First-principles data

[r²SCAN] ordered RbIn2I0.5Cl0.5Br2 (Cmmm): mean distance from I to its 6 nearest neighbours = 3.439 Å
[r²SCAN] In2NaI2Cl (C2/c): mean distance from I to its 6 nearest neighbours = 3.394 Å, mean distance from Cl to its 6 nearest neighbours = 3.148 Å
[r²SCAN] KFr2IBr2 (C2/m): mean distance from I to its 6 nearest neighbours = 3.703 Å, mean distance from Br to its 6 nearest neighbours = 3.665 Å